First-principles data

crystal  space group  system  theory  result
MgHfZn  P4/nmm  (100) surface, 9.6 Å film  PBEsol  work function 3.64 eV
BaAgO₂ (barium silver oxide)  P4/mmm, tetragonal  calcium incorporated on the barium sublattice, Ca doping level: 25%  PBEsol  density of states within about 0.4 eV of the Fermi level 0.196 states/eV per atom
Au₄Bi₂Ge(010)  P2₁/m, monoclinic  9.2 Å slab  WC  work function 4.61 eV
Mg-Cd-Hf-Bi compound MgCdHf₂Bi₂  Cmcm, orthorhombic  -  PET-OMat-S (machine-learned potential)  formation energy -0.14 eV per atom